DFT results

| Formula | System | Method | Remark | log₁₀(p/bar) of the gas at 25 °C | log₁₀(p/bar) of the gas at 100 °C | log₁₀(p/bar) of the gas at 400 °C |
|---|---|---|---|---|---|---|
| excess sulfur atom in a-WSi2 | averaged over supercells, half-occupancy condition for the most stable site with an ideal triplet S2 gas | RPBE on rescaled r2SCAN geometries | not checked against measurements; a most stable site has a host atom moved to another place, and a lower one may have been missed; a learned potential made the glass | -3.5 | -0.7 | 4.0 |
| an extra F atom in amorphous Ta50Si20N30 | mean over cells, most stable site half filled in equilibrium with ideal F2 gas | PBEsol on rescaled r2SCAN geometries | not checked against measurements; a most stable site has a host atom moved to another place, and a lower one may have been missed; the glass itself settled at a site, which makes this unsure; a learned potential made the glass | -98.2 | -76.7 | -38.9 |
| excess oxygen atom in a-W64B20N16 | averaged over supercells, half-occupancy condition for the most stable site with an ideal triplet O2 gas | PBEsol on rescaled r2SCAN geometries | not checked against measurements; a most stable site has a host atom moved to another place, and a lower one may have been missed; a learned potential made the glass | -80.8 | -62.6 | -30.5 |